DFT results

hexagonal Ir2ZrGa in #194 by PBE -> total magnetic moment per atom 0.00 μB per atom
triclinic iron vanadate in #2 by r2SCAN+U -> formation energy from the elements -2.07 eV/atom; vs experiment: formation enthalpy -277.72 kcal/mol (298 K)
tetragonal ScPdCuSi2 in #119 by r2SCAN -> average volume per atom 15.3 Å³ per atom
rhombohedral YAlF6 in #148 by r2SCAN -> calculated density 3.26 g cm⁻³, E_compound − E_competing phases 42 meV/atom, crystal binding energy relative to isolated atoms 5.76 eV/atom
rock-salt erbium bismuthide by PBEsol -> ΔE(f → empty bands) in the Hubbard-I limit 6.0 eV
tetragonal Y2NiAuAl6 in #99 by r2SCAN -> formation energy from the elements -0.62 eV/atom
hexagonal Sc3In by r2SCAN -> total magnetic moment per atom 0.47 μB per atom; vs experiment: saturation moment per atom 0.0413 μB
tetragonal Lu5IrPb2 in #140 by r2SCAN -> calculated density 11.93 g cm⁻³, E_compound − E_competing phases -13 meV/atom, crystal binding energy relative to isolated atoms 5.01 eV/atom, electronic DOS g(EF) 0.44 per eV per atom
monoclinic BaReO3Cl3 in #4 by r2SCAN+rVV10 -> computed minimum vertical gap between the valence and conduction bands 2.77 eV
double perovskite strontium yttrium ruthenate by r2SCAN+rVV10 -> average volume per atom 13.6 Å³ per atom
triclinic Cs2SmSc2SbO8 in #2 by r2SCAN -> average volume per atom 18.7 Å³ per atom
triclinic C5H7S2Br in #2 by r2SCAN+D4 -> calculated density 1.93 g cm⁻³, E_compound − E_competing phases 69 meV/atom